| compound | case | method | remark | atoms-in-molecules (Bader) charge on the reacting aluminum in the activated complex [e] | atoms-in-molecules (Bader) charge on the reacting oxygen in the activated complex [e] |
|---|---|---|---|---|---|
| hydroxylated α-Al2O3 (0001) with a bridging OH density of 15.3 nm⁻² | reaction O-AlH2(NMe3)* + H2O → O-AlH(OH)(NMe3)* + H2 (co-reactant's ligand exchange; following O-H* + AlH3(NMe3) → O-AlH2(NMe3)* + H2; the grafted Al is bonded to one O and one OH of the surface), 1.37 nm² cell | r²SCAN+rVV10 | charges from the smooth valence density | 2.42 | -1.30 |